At the MACE-MPA-0 (machine-learned potential) level, tetragonal LiBaGaP2 (I-4m2, No. 119) shows a VRH shear modulus G of 22.64 GPa, a Hill-averaged Young's modulus of 58.19 GPa, an elastic stiffness c11 of 95.33 GPa, an elastic stiffness c12 of 20.97 GPa, an elastic stiffness c13 of 24.68 GPa and an elastic stiffness c33 of 75.96 GPa.